First-principles data

## Ti-Rh compound Ti2Rh (space group I4/mmm, tetragonal), +1% equibiaxial strain in (100)
PBEsol results
volume: 15 Å³ per atom

## TaW2MoSi8 (tantalum tungsten molybdenum silicide) (space group Cmmm, orthorhombic)
optB86b-vdW results
density of states within about 0.4 eV of the Fermi level: 0.213 states/eV per atom